{"formula": "arsenic vacancy with an added oxygen atom near the interface of Al2O3 deposited on cation-terminated In0.5Ga0.5As(001)", "case": "2.0 Å beneath interface 1 in In0.5Ga0.5As, upper cation-terminated (001) In0.5Ga0.5As–Al2O3 interface", "xc": "r2SCAN meta-GGA", "remark": "one site in one model; shallow levels aren't counted; includes a wider rearrangement of the stack", "stable charge state q for E_F anywhere in the In0.5Ga0.5As band gap [e]": 1}